DFT results

Task: estimate the HSE result for Se on O's site in PbZrO3 in Pbam (on the 4f site with 2 Zr neighbours at a mean 2.05 Å, with the pure elements as reservoirs) (remark: an unsure finite-size correction; a lower state may be missing; not checked against measurements).
Answer: E_form at the VBM (q = +6) -3.08 eV

Q: What does r2SCAN+rVV10 with HSE06 band edges give for a cadmium-on-germanium substitution (CdGe) in α-germanium selenide in Pnma (in the growth that favours it most, with chemical potentials relative to the elements of -1.03 eV for Cd and 0 eV for Ge) (remark: not checked against measurements)?
A: The E_form at the VBM (q = 0) is 0.72 eV, the E_form at the VBM (q = -1) is 1.76 eV, the E_form at the VBM (q = -2) is 2.93 eV and the defect formation energy with EF halfway between the VBM and CBM is 0.72 eV.

Task: estimate the HSE result for a rhodium-on-aluminum substitution (RhAl) in luzonite-type Ga₃AlAs₄ (an ordered alloy, with the pure elements as reservoirs) (remark: a lower state may be missing; a hybrid suits this metal reservoir poorly; not checked against measurements).
Answer: E_form at the VBM (q = +1) 1.54 eV and E_form at the VBM (q = 0) 2.08 eV

Task: estimate the HSE result for a lead-on-beryllium substitution (PbBe) in α-beryllium oxide (with the pure elements as reservoirs) (remark: not checked against measurements).
Answer: E_form at the VBM (q = -2) 26.46 eV

Task: estimate the r2SCAN with HSE06 band edges result for C on S's site in Zn4SeS3 in P-43m (an ordered alloy, in the growth that favours it most, with chemical potentials relative to the elements of 0 eV for C and -1.97 eV for S) (remark: not checked against measurements).
Answer: E_form at the VBM (q = +3) 3.53 eV, E_form at the VBM (q = +2) 3.72 eV, E_form at the VBM (q = +1) 4.09 eV, E_form at the VBM (q = 0) 4.25 eV, E_form at the VBM (q = -1) 5.20 eV and E_form at the VBM (q = -2) 7.07 eV

Q: What does r2SCAN+rVV10 with HSE06 band edges give for an indium-on-cadmium substitution (InCd) in cubic cadmium telluride (in the growth that favours it most, with chemical potentials relative to the elements of 0 eV for In and -0.16 eV for Cd) (remark: not checked against measurements)?
A: The E_form at the VBM (q = +1) is -0.83 eV, the E_form at the VBM (q = -1) is 2.63 eV and the defect formation energy with EF halfway between the VBM and CBM is -0.05 eV.

Q: What does r2SCAN with HSE06 band edges + a polaron self-interaction correction give for a calcium-on-aluminum substitution (CaAl) in Al3 As4 In1 in P4̄3m (an ordered alloy, in the growth that favours it most, with chemical potentials relative to the elements of -2.56 eV for Ca and -1.21 eV for Al) (remark: not converged with the cell's size; not checked against measurements)?
A: The E_form at the VBM (q = 0) is 2.15 eV.

Task: estimate the r2SCAN with HSE06 band edges + a polaron self-interaction correction result for a boron-on-selenium substitution (BSe) in Mg1 Se4 Zn3 in P4̄3m (an ordered alloy, in the growth that favours it most, with chemical potentials relative to the elements of -0.01 eV for B and -1.7 eV for Se) (remark: not checked against measurements).
Answer: E_form at the VBM (q = 0) 4.38 eV and defect formation energy with EF halfway between the VBM and CBM 4.38 eV

Q: What does r2SCAN+rVV10 with HSE06 band edges give for an indium-on-lead substitution (InPb) in rock-salt lead selenide in Fm3̄m (in the growth that favours it most, with chemical potentials relative to the elements of 0 eV for In and -0.03 eV for Pb) (remark: not checked against measurements)?
A: The E_form at the VBM (q = +1) is -0.10 eV, the E_form at the VBM (q = -1) is 1.05 eV and the defect formation energy with EF halfway between the VBM and CBM is 0.26 eV.

Task: estimate the r2SCAN with HSE06 band edges result for P on Zn's site in MgZn7Se8 in F-43m (an ordered alloy, on the 24g site with 4 Se neighbours at a mean 2.46 Å, in the growth that favours it most, with chemical potentials relative to the elements of 0 eV for P and -1.35 eV for Zn) (remark: not checked against measurements).
Answer: E_form at the VBM (q = +2) 0.61 eV, E_form at the VBM (q = +1) 0.99 eV, E_form at the VBM (q = 0) 2.59 eV, E_form at the VBM (q = -1) 4.62 eV and defect formation energy with EF halfway between the VBM and CBM 2.24 eV

Task: estimate the r2SCAN with HSE06 band edges result for Pt on Al's site in InAl3P4 in P-43m (an ordered alloy, in the growth that favours it most, with chemical potentials relative to the elements of -1.34 eV for Pt and -0.98 eV for Al) (remark: not checked against measurements).
Answer: E_form at the VBM (q = +2) 1.88 eV, E_form at the VBM (q = +1) 1.99 eV, E_form at the VBM (q = 0) 2.77 eV, E_form at the VBM (q = -1) 4.12 eV, E_form at the VBM (q = -2) 6.11 eV and E_form at the VBM (q = -3) 8.72 eV

Task: estimate the r2SCAN with HSE06 band edges result for P on Zn's site in MgZnO2 in Pmc21 (an ordered alloy, in the growth that favours it most, with chemical potentials relative to the elements of -1.41 eV for P and 0 eV for Zn) (remark: the host itself is unstable; the chemical potentials are unsure; not checked against measurements).
Answer: E_form at the VBM (q = +1) 0.71 eV

Q: What does r2SCAN with HSE06 band edges + a polaron self-interaction correction give for a calcium-on-zirconium substitution (CaZr) in HZO in P2₁ (an ordered alloy, in the growth that favours it most, with chemical potentials relative to the elements of -5.74 eV for Ca and -9.04 eV for Zr) (remark: not checked against measurements)?
A: The E_form at the VBM (q = -1) is 4.39 eV.

Task: estimate the HSE result for interstitial Ag in Mg3CdTe4 in P-43m (an ordered alloy, with the pure elements as reservoirs) (remark: a lower state may be missing; the guest may have taken a host atom's site; not checked against measurements).
Answer: E_form at the VBM (q = -1) 4.28 eV

Q: What does r2SCAN with HSE06 band edges give for a boron-on-phosphorus substitution (BP) in Al1 Ga3 P4 in P4̄3m (an ordered alloy, in the growth that favours it most, with chemical potentials relative to the elements of -0.2 eV for B and -1.05 eV for P) (remark: not converged with the cell's size; not checked against measurements)?
A: The E_form at the VBM (q = 0) is 3.24 eV.

Task: estimate the r2SCAN+rVV10 with HSE06 band edges result for copper at an interstitial site (Cuᵢ) in stibnite antimony trisulfide in Pnma (in the growth that favours it most, with chemical potentials relative to the elements of -0.26 eV for Cu) (remark: a lower state may be missing; not checked against measurements).
Answer: E_form at the VBM (q = -3) 5.23 eV and defect formation energy with EF halfway between the VBM and CBM 0.35 eV

Task: estimate the r2SCAN with HSE06 band edges result for an yttrium-on-carbon substitution (YC) in silicon carbodiimide nitride in Aea2 (with chemical potentials relative to the elements of -5.13 eV for Y and 0 eV for C) (remark: the host itself is unstable; the chemical potentials are unsure; not converged with the cell's size; not checked against measurements).
Answer: E_form at the VBM (q = +2) 2.21 eV, E_form at the VBM (q = +1) 3.89 eV, E_form at the VBM (q = 0) 5.71 eV and E_form at the VBM (q = -1) 8.45 eV

Q: What does r2SCAN+rVV10 with HSE06 band edges give for molybdenum at an interstitial site (Moᵢ) in orthorhombic antimony selenide in Pnma (in the growth that favours it most, with chemical potentials relative to the elements of -1.3 eV for Mo) (remark: a lower state may be missing; not checked against measurements)?
A: The E_form at the VBM (q = -1) is 4.11 eV, the E_form at the VBM (q = -2) is 4.96 eV, the E_form at the VBM (q = -3) is 6.14 eV, the E_form at the VBM (q = -4) is 7.37 eV and the defect formation energy with EF halfway between the VBM and CBM is 2.09 eV.